{"compound": "OH-terminated amorphous HfO2 (6.7 OH nm⁻²)", "system": "S atom (bonded to 4 F) of intact adsorbed SF4, areal coverage of 0.84 per square nanometer", "method": "r²SCAN on r²SCAN+rVV10 geometries", "remark": "one small patch, and a learned potential made the glass; less sure, as electrons probably drifted into a level that the hole pulls down", "atoms-in-molecules (AIM) charge on S with the core vacancy present and its charge counted [e]": 2.04, "Bader electron gain ΔN of the adsorbate in response to core ionization (overestimates the transferred charge)": 0.55}
{"compound": "iridium dioxide", "space_group": "P4_2/mnm", "system": "S at a vacancy trap on the Ir sublattice, S coordinated by 3 O", "method": "r2SCAN meta-GGA", "S Bader charge [e]": 2.24, "S Bader volume [Å3]": 8.2}
{"compound": "sphalerite (zinc(II) sulfide)", "system": "Na-H pair (Na_{Zn}–H_{i}), q = 0", "method": "r2SCAN meta-GGA", "remark": "leaves out electrons in basins with no nucleus", "S Bader charge averaged over 3 atoms located 2.5 Å from the center of the defect [e]": -1.02, "Q_S (Bader, single atom at r = 2.6 Å from the defect centre) [e]": -0.37, "Zn Bader charge averaged over 3 atoms located 3.8 Å from the center of the defect [e]": 0.91, "Zn Bader charge averaged over 2 atoms located 3.9 Å from the center of the defect [e]": 0.94, "Zn Bader charge averaged over 3 atoms located 4.0 Å from the center of the defect [e]": 0.94, "S Bader charge averaged over 3 atoms located 4.3 Å from the center of the defect [e]": -0.97}
{"compound": "clean monoclinic ZrO2(-111) slab", "system": "S atom (in F3S; bonded to 3 F, and to O of the surface) of reacted SF4 (split into F3S (on O and Zr) and F (on Zr)), areal coverage of 0.75 per square nanometer", "method": "r²SCAN on r²SCAN+rVV10 geometries", "remark": "other products may be lower", "Bader charge on S in the ground state [e]": 2.48}
{"compound": "molybdenite (molybdenum(IV) sulfide)", "space_group": "P6_3/mmc", "system": "F-Ta pair (F_{S}–Ta_{Mo}), 2H structure, lattice parameters fixed at measured values, net charge 0", "method": "r2SCAN meta-GGA", "Q_S (Bader, single atom at r = 2.4 Å from the defect centre) [e]": -0.72, "Mo Bader charge averaged over 2 atoms located 2.5 Å from the center of the defect [e]": 1.27, "S Bader charge averaged over 2 atoms located 2.6 Å from the center of the defect [e]": -0.72, "S Bader charge averaged over 2 atoms located 3.3 Å from the center of the defect [e]": -0.71, "Q_Mo (Bader, single atom at r = 3.3 Å from the defect centre) [e]": 1.23, "Q_Mo (Bader, single atom at r = 3.4 Å from the defect centre) [e]": 1.23}
{"compound": "silicon carbide", "space_group": "P6_3mc", "system": "substitutional S on the C site at the (4,4) quadruple Shockley stacking fault on the (0001) plane, 4H polytype, Zhdanov symbol read towards the Si-terminated face, charge state q = 0", "method": "r²SCAN (VASP)", "remark": "the charge may not stay on the guest", "Bader charge of S at the site nearest the fault plane [e]": -1.6, "d_min(S–Si) at the site closest to the fault plane [Å]": 2.191, "off-center displacement of S at the site closest to the fault plane [Å]": 0.02, "Q_Bader(S), far from the fault [e]": -1.6, "smallest sulfur–silicon separation well away from the fault [Å]": 2.161, "distance of the S atom from its ideal site in the bulk-like region far from the fault [Å]": 0.07}